Simulation summary

HSE06 run on orthorhombic AlCa5Zn2 [Fmmm, orthorhombic] finished: density of electronic states g(E) within roughly 0.4 eV on either side of the Fermi level = 0.584 states/eV per atom
r2SCAN run on monoclinic Pd2PtRu3Si3 [Pm, monoclinic], Ag atom occupying a Pt lattice site, 1/4 substitution finished: density of electronic states g(E) within roughly 0.4 eV on either side of the Fermi level = 0.655 states/eV per atom
r2SCAN run on orthorhombic Al6Fe [Cmcm, orthorhombic], Sn atom occupying a Fe lattice site, 1/4 substitution finished: density of electronic states g(E) within roughly 0.4 eV on either side of the Fermi level = 0.405 states/eV per atom
LDA run on monoclinic Al5TaTi4 [P2/m, monoclinic] finished: density of electronic states g(E) within roughly 0.4 eV on either side of the Fermi level = 0.809 states/eV per atom